Computed values

According to PBEsol, NbW [Cmme] has a heat of formation of 0.0 eV per atom. At the HSE06 level, KAlO2 [P-3m1] shows a theoretical E_gap of 6.3 eV. According to PET-OMat-S (machine-learned potential), A15 V₃Ir (sheared by +2.25% between the [001] and [110] axes) has a lowest optical phonon frequency at Γ (imaginary shown as negative) of 129.6 1/cm. At the CHGNet 0.3.0 (machine-learned potential) level, trigonal Sn₃SeTe₂ [P3̄m1] (using the Ge₃SeTe₂ cell parameters) (remark: without LO-TO splitting) shows a highest optical phonon frequency at Γ of 131 1/cm.